Compound; System; Theory; Remark; Quadrupole coupling C_Q of ⁷¹Ga [MHz]
underdense amorphous InGaZnO4 of density 4.75 g/cm³; "Ga atom (bonded to 4 O; 3.64 Å from the defect) at an O vacancy holding two H (charge 0; as two H on metals; the missing O was bonded to 1 Ga and 2 Zn; nearest metals Ga at 1.8 Å, Zn at 2.0 Å, Zn at 2.8 Å, In at 2.9 Å and Ga at 3.7 Å)"; HSE06 on r2SCAN geometries; "such values missed their lab check; a learned potential made the glass"; -10.1